Calculated properties

Within PBEsol ΔSCF on r2SCAN+rVV10 geometries, a surface O atom (bonded to Si, and to Hf of the adsorbate; 0.3 Å below the adsorbate-free surface's top heavy atom) beside the adsorbed product of the step Hf-O-H* + SiH3(NiPr2) → Hf-O-SiH3* + HNiPr2 (earlier: HfCl4 binds at O-H and loses Cl as HCl, then H2O replaces the grafted group's Cl with OH, releasing HCl (three times)) on OH-terminated α-cristobalite SiO2(101) bearing 4.9 single Si–OH groups per square nanometer (surface coverage 0.61 nm⁻²) (remark: its lab check passed, but had no case like this; the product may have lower forms) is found to have an O 1s core ionization energy (relative to the vacuum level of the surface with no adsorbate, calibrated using one experimental peak) of 537.20 eV and a XPS chemical shift of O 1s from the substrate component of -0.74 eV. An O atom (bonded to C and Hf, and to Hf of the surface; one of 2 alike) of intact adsorbed Hf(OMe)4 on hydroxyl-covered monoclinic HfO2(-111) with OH densities of 2.3 nm⁻² (terminal) and 2.3 nm⁻² (bridging) (surface coverage 0.76 nm⁻²) was studied in PBEsol ΔSCF on r2SCAN+rVV10 geometries (remark: its lab check passed, but had no case like this; a bond of the surface opens), where its O 1s core ionization energy (relative to the vacuum level of the surface with no adsorbate, calibrated using one experimental peak) equals 536.60 eV and its XPS chemical shift of O 1s from the substrate component equals 1.25 eV. An O atom (in C10H14IrO4; bonded to C; accepting 2 H bonds from O) of the adsorbed product of the step O-H* + Ir(acac)3 → O-Ir(acac)2* + Hacac on (0001)-oriented α-Al2O3 with its surface hydroxylated to 15.3 bridging OH per nm² (surface coverage 0.73 nm⁻²) was studied in r2SCAN ΔSCF on r2SCAN+rVV10 geometries (remark: its lab check passed, but had no case like this; the product may have lower forms), where its O 1s core ionization energy (relative to the vacuum level of the surface with no adsorbate, calibrated using one experimental peak) equals 534.84 eV, its XPS chemical shift of O 1s from the substrate component equals 0.60 eV, its initial-state O 1s chemical shift referenced to the substrate signal equals 0.82 eV and its screening component of the substrate-referenced oxygen 1s binding-energy shift equals -0.22 eV.